tetragonal Cr4Al3 intermetallic (I4/mmm, No. 139); DFT-LDA (remark: doubtful); net moment: 0.14 μB/atom
monoclinic SnLaCuAsP (Cm, No. 8); DFT (PBEsol); volume: 22.7 Å³/atom
orthorhombic Pb2GeCdTe4 (Cmmm, No. 65); DFT-LDA; volume: 29.7 Å³/atom
tetragonal Ti2AuNiCu2In2 (P-4m2, No. 115), lattice parameters set to Zr2AuNiCu2In2 values; HSE06 hybrid DFT; calculated band gap: 0.00 eV
monoclinic niobium diarsenide (C2/m, No. 12), (100) biaxial strain, ε = -2%; SOGGA; energy relative to the unstrained cell: 12.52 meV/atom; mean in-plane stress, positive in tension: -5.679 GPa
hexagonal Mo2In2C (molybdenum indium carbide) (P63/mmc, No. 194), (0001) biaxial strain, ε = -1%; r2SCAN meta-GGA; lattice constant a: 3.124 Å; lattice constant c: 19.43 Å; density: 8.767 g/cm³; mean distance to the nearest neighbour: 2.407 Å; shortest distance from In to its first shell of neighbours: 2.825 Å; longest distance from In to its first shell of neighbours: 3.124 Å
Cu3CS4 (I-42m), +1% uniaxial strain along [001]; PET-MAD-S 1.6 (machine-learned potential); volume: 15.4 Å³/atom
orthorhombic Co2InAg3Au4 intermetallic (Amm2, No. 38); HSE06 hybrid DFT (remark: not the ground state); net moment: 0.47 μB/atom
Mo2Ag3Co3 (Amm2), -3% uniaxial strain along [010]; PET-OMat-S (machine-learned potential); volume: 14.7 Å³/atom
orthorhombic BaBF5 (Pmn21, No. 31), +1.5% (001) biaxial strain, out-of-plane dimension fixed; DFT (PBEsol); energy relative to the unstrained cell: 1.217 meV/atom; mean in-plane stress, positive in tension: 1.498 GPa
hexagonal antimony(V) chloride (P63/mmc, No. 194), at 1 GPa; r²SCAN+D3(BJ) (remark: doubtful); hole mass (harmonic mean over directions): 3.322 m_e
MgSc3O (Cmmm); DFT (PBEsol); volume: 17.8 Å³/atom
monoclinic YSc4BN6 (P2/m, No. 10); HSE06 hybrid DFT; calculated smallest direct gap: 1.268 eV
bromoform (CHBr3) (P63), at 3 GPa; HSE06+D3; lowest optical phonon at the zone centre (negative if imaginary): 46.21 cm⁻¹
monoclinic C4H10N2S4 (P21/c, No. 14); r²SCAN+D3(BJ) (remark: without LO-TO splitting); top optical phonon: 3417 cm-1
orthorhombic CBrN (Pmmn, No. 59); GW (G0W0@r²SCAN); calculated band gap: 8.67 eV
HfTeSe4 (C2/m); DFT-LDA; energy of formation: -0.66 eV/atom
orthorhombic Cd3Zn2Se5 (cadmium zinc selenide) (Imm2, No. 44); r2SCAN meta-GGA; volume: 26.1 Å³/atom
monoclinic Pt5Ni4 intermetallic (C2/m, No. 12); DFT (PBEsol); volume: 13.1 Å³/atom
AlB2-type HfB2 (P6/mmm), +3% uniaxial strain along [1-100]; HSE06 hybrid DFT; density of states within about 0.2 eV of the Fermi level: 0.086 states/eV per atom
orthorhombic V2FeC2 (vanadium iron carbide) (Cmc21, No. 36); SevenNet-l3i5 (machine-learned potential); shear modulus (Hill average): 86.20 GPa; Young's modulus (Hill average): 230.3 GPa; Poisson's ratio (Hill average): 0.336; longitudinal speed of sound in a polycrystal: 7.338 km/s; transverse speed of sound in a polycrystal: 3.649 km/s; elastic Debye temperature: 579.2 K
rhombohedral Rh2CoPtAl4 intermetallic (R-3m, No. 166), (0001) biaxial strain, ε = +2%; r2SCAN meta-GGA; net moment: 0.21 μB/atom
tetragonal ScPb2TaO6 (scandium lead tantalum oxide) (I4/m, No. 87); HSE06 hybrid DFT; calculated band gap: 3.40 eV
rhombohedral Ti2Se3 (titanium selenide) (R-3m, No. 166), +1% strain applied along the [11-20] axis; optB88-vdW; density of states within about 0.2 eV of the Fermi level: 1.065 states/eV per atom; energy relative to the unstrained cell: 0.420 meV/atom; uniaxial stress, positive in tension: 0.886 GPa